r2SCAN predicts that Pd_Ti in rocksalt TiC (1/16 substitution) has a substitution energy E_sub of 5.14 eV. rev-vdW-DF2 gives Ag_Pt in triclinic Ca3PtZn3 (space group P-1, triclinic) (1/4 substitution) (remark: doubtful: it includes the strain energy of another functional's geometry) a substitution energy E_sub of 1.47 eV. r2SCAN gives Ge_P in NiAs-type AlP (space group P63/mmc, hexagonal) (1/24 substitution) a substitution energy E_sub of 1.87 eV. r2SCAN predicts that P_N (3-fold site) in monoclinic BaN3Cl (space group P21/m, monoclinic) (1/18 substitution) has a substitution energy E_sub of 1.01 eV. r2SCAN gives N_O in tetragonal CaCuO2 (space group P4/mmm, tetragonal) (1/16 substitution) a substitution energy E_sub of 4.63 eV. HSE06 predicts that P_Se (4-fold site) in monoclinic PbCd3Se2Te2 (space group Cm, monoclinic) (1/8 substitution) (remark: doubtful: it includes the strain energy of another functional's geometry) has a substitution energy E_sub of 1.85 eV. r²SCAN-L gives Mg_Ti in tetragonal Ti2PdAl8 (space group P4/mmm, tetragonal) (1/8 substitution) (remark: doubtful: it includes the strain energy of another functional's geometry) a substitution energy E_sub of 1.58 eV. PET-OMat-S (machine-learned potential) predicts that Ba_Ca in hexagonal Sr3Ca2Sb3 (space group P63/mcm, hexagonal) (1/8 substitution) has a substitution energy E_sub of 0.16 eV. rev-vdW-DF2 predicts that Se_Te (site 2 of 2) in orthorhombic PdTe2 (space group Pnma, orthorhombic) (1/16 substitution) (remark: doubtful: it includes the strain energy of another functional's geometry) has a substitution energy E_sub of 0.13 eV. rVV10 predicts that Zr_Bi in kawazulite (Bi2Te2Se) (1/14 substitution) (remark: doubtful) has a substitution energy E_sub of -1.53 eV. r2SCAN gives Cd substituting for Ag in Sr6AgCu (space group P-31c) (1 in 4) a substitution energy E_sub of 0.17 eV. LDA gives I_Te in tetragonal Ga4SnSb2Te (space group I-42m, tetragonal) (1/4 substitution) (remark: doubtful: it includes the strain energy of another functional's geometry) a substitution energy E_sub of 0.47 eV. PBEsol gives Mg_Zn in monoclinic BaSr2Zn (space group C2/m, monoclinic) (1/8 substitution) a substitution energy E_sub of 0.29 eV. r2SCAN predicts that Te_Br in rhombohedral Sr2CuO2Br (space group R-3m, rhombohedral) (1/4 substitution) has a substitution energy E_sub of 3.09 eV. r²SCAN+D3(BJ)-ATM gives Cu_Zn in tetragonal ZnV2O4 (1/4 substitution) (remark: not the ground state) a substitution energy E_sub of 1.51 eV. r²SCAN+D4 predicts that I_Te in rhombohedral La2AsTe (space group R3m, rhombohedral) (1/13 substitution) has a substitution energy E_sub of 0.33 eV.